Crystal & System & Method & Remark & Result \\
\hline
the Σ49 (853)[-111] symmetric tilt grain boundary in bcc Ta & - & r2SCAN + Landauer transport & this method missed its lab check & specific resistance 0.773 fΩ m²; mean electron reflection probability 57.1 %; Landauer conductance per area 0.7392 ×10¹⁵ S/m² \\
asymmetrical 48° grain boundary (-1 1 0 2)/(-1 1 0 0) of hcp Ru & - & PBEsol + Landauer transport & the same calculation in r2SCAN missed its lab check; may not be converged & specific resistance 0.568 fΩ m²; mean electron reflection probability (incident from the (-1 1 0 2) grain) 51.9 %; mean electron reflection probability (incident from the (-1 1 0 0) grain) 41.5 %; Landauer conductance per area 0.8225 ×10¹⁵ S/m² \\
Σ3 (771)/(113)[1-10] asymmetric tilt grain boundary in rock-salt TiN & - & PBEsol + Landauer transport & the same calculation in r2SCAN missed its lab check on pure metals' clean boundaries & specific resistance 1.21 fΩ m²; mean electron reflection probability (incident from the (771) grain) 60.5 %; mean electron reflection probability (incident from the (113) grain) 59.7 %; Landauer conductance per area 0.4979 ×10¹⁵ S/m² \\
the Si-terminated fluorite CoSi2(111) / 3.3 Cl atoms per nm² / Si-terminated fluorite CoSi2(111) junction & listed from the bottom up, close-packed rows parallel, the two leads aligned & PBEsol + Landauer transport & the same calculation in r2SCAN missed its lab check on sharp joins of pure metals; an idealized interface; a lower structure may exist & specific resistance 1.14 fΩ m²; mean electron reflection probability 48.8 %; Landauer conductance per area 0.4282 ×10¹⁵ S/m² \\
fcc Ir(111)/H/fcc Ir(111) junction with 12.1 H atoms per nm² & listed from the bottom up, close-packed rows parallel, the two leads aligned & r2SCAN + Landauer transport & this method missed its lab check on sharp joins of pure metals; an idealized interface & specific resistance 0.287 fΩ m²; mean electron reflection probability 35.2 %; Landauer conductance per area 1.228 ×10¹⁵ S/m² \\
B20 CoSi(001) / 4 atomic planes of hcp Ru(0001) / B20 CoSi(001) junction & listed from the bottom up, matched at 5:15:5 surface cells, strained by up to 1.7%, each crystal's close-packed rows turned from the last one's by 3° then 3° & PBEsol + Landauer transport & the same calculation in r2SCAN missed its lab check on sharp joins of pure metals; an idealized interface; sensitive to the cell, as the crystal has few channels; its magnetic state is unsure & specific resistance 32.3 fΩ m²; mean electron reflection probability 70.6 %; Landauer conductance per area 0.02186 ×10¹⁵ S/m² \\
Σ11 (113)[1-10] symmetric tilt grain boundary in rock-salt HfN & - & r2SCAN + Landauer transport & this method missed its lab check on pure metals' clean boundaries; may not be converged & specific resistance 5.10 fΩ m²; mean electron reflection probability 85.2 %; Landauer conductance per area 0.1670 ×10¹⁵ S/m² \\
bcc W(110) / D022 Al3Ti(112) junction & listed from the bottom up, matched at 12:3 surface cells, strained by up to 1.1%, close-packed rows parallel & r2SCAN + Landauer transport & this method missed its lab check on sharp joins of pure metals; an idealized interface; it has moments that may be an artifact & specific resistance 2.28 fΩ m²; mean electron reflection probability (incident from the lower W) 68.8 %; mean electron reflection probability (incident from the upper Al3Ti) 49.8 %; Landauer conductance per area 0.2596 ×10¹⁵ S/m² \\
the C11b MoSi2(110) / Si-terminated fluorite NiSi2(111) junction & listed from the bottom up, matched at 3:4 surface cells, strained by up to 1.5%, close-packed rows parallel & LAK + Landauer transport & the same calculation in r2SCAN missed its lab check on sharp joins of pure metals; an idealized interface; sensitive to the cell, as the crystal has few channels; a lower structure may exist & specific resistance 12.0 fΩ m²; mean electron reflection probability (incident from the lower MoSi2) 45.6 %; mean electron reflection probability (incident from the upper NiSi2) 89.2 %; Landauer conductance per area 0.05609 ×10¹⁵ S/m² \\
hcp Ru(0001) / L12 Ni3Si(111) junction & listed from the bottom up, matched at 13:4 surface cells, strained by up to 0.2%, each crystal's close-packed rows turned from the last one's by 14° & PBEsol + Landauer transport & the same calculation in r2SCAN missed its lab check on sharp joins of pure metals; an idealized interface & specific resistance 3.96 fΩ m²; mean electron reflection probability (incident from the lower Ru) 89.9 %; mean electron reflection probability (incident from the upper Ni3Si) 43.1 %; Landauer conductance per area 0.1681 ×10¹⁵ S/m² \\
the Al-rich antiphase boundary on (1 0 0) with displacement vector 1/2[1 -1 1] in CsCl-type RuAl & - & r2SCAN + Landauer transport & this method missed its lab check on pure metals' clean boundaries & specific resistance 1.90 fΩ m²; mean electron reflection probability 70.7 %; Landauer conductance per area 0.3718 ×10¹⁵ S/m² \\
CsCl-type NiAl(110) / about 10 Å of melt-quenched Ti3SiN4 / CsCl-type NiAl(110) junction & the lowest in energy of 3 small samples, listed from the bottom up, close-packed rows parallel & PBEsol + Landauer transport & the same calculation in r2SCAN missed its lab check on sharp joins of pure metals; a learned potential made the glass; its magnetic state is unsure & specific resistance 4.96 fΩ m²; mean electron reflection probability 83.8 %; Landauer conductance per area 0.1691 ×10¹⁵ S/m² \\
Al substituting for Sc at the asymmetric 35.4° grain boundary (1 -4 1)/(-11 -4 5) (Σ27) in L12 Al3Sc & lowest arrangement found, 1.88 antisite atoms per nm² & PBEsol + Landauer transport & the same calculation in r2SCAN missed its lab check on pure metals' clean boundaries & specific resistance 1.69 fΩ m²; mean electron reflection probability (incident from the (1 -4 1) grain) 49.7 %; mean electron reflection probability (incident from the (-11 -4 5) grain) 48.6 %; Landauer conductance per area 0.2916 ×10¹⁵ S/m² \\
61° asymmetrical (2 4 -3)//(-1 -5 3) grain boundary in TiSi₂ (C54) & with a the shortest axis and c the longest & LAK + Landauer transport & the same calculation in r2SCAN missed its lab check on pure metals' clean boundaries & specific resistance 2.09 fΩ m²; mean electron reflection probability (incident from the (2 4 -3) grain) 57.2 %; mean electron reflection probability (incident from the (-1 -5 3) grain) 56.5 %; Landauer conductance per area 0.2716 ×10¹⁵ S/m² \\
Σ99 (771)[1-10] symmetric tilt grain boundary in fcc Cu & - & PBEsol + Landauer transport & the same calculation in r2SCAN missed its lab check; may depend on the cell's size & specific resistance 0.0812 fΩ m²; mean electron reflection probability 8.68 %; Landauer conductance per area 1.069 ×10¹⁵ S/m² \\
fcc Rh(111) / L10 TiAl(101) junction & listed from the bottom up, matched at 13:6 surface cells, strained by up to 1%, each crystal's close-packed rows turned from the last one's by 16° & LDA + Landauer transport & the same calculation in r2SCAN missed its lab check on sharp joins of pure metals; an idealized interface; its magnetic state is unsure & specific resistance 1.07 fΩ m²; mean electron reflection probability (incident from the lower Rh) 75.6 %; mean electron reflection probability (incident from the upper TiAl) 39.1 %; Landauer conductance per area 0.5334 ×10¹⁵ S/m² \\